At the PET-MAD-S 1.6 (machine-learned potential) level, Cu2AgSb (F-43m) (pressurized to 2 GPa) shows a lowest optical phonon frequency at Γ (imaginary shown as negative) of 55.00 cm^-1.
According to PET-MAD-S 1.6 (machine-learned potential), BaCdF2Cl2 (R-3m) has a lowest optical phonon frequency at Γ (imaginary shown as negative) of -61.97 cm^-1.